## LiZrSe2 (P-3m1)
LDA results
average volume per atom: 18.8 A^3/atom

## ordered In2.5Ga0.5PBi2 (C2)
PBEsol results
average volume per atom: 32.1 A^3/atom

## YCoGe (P4/nmm)
PBEsol results
average volume per atom: 17.5 A^3/atom

## ZnZrNi2 (P4/mmm)
r2SCAN results
average volume per atom: 14.0 A^3/atom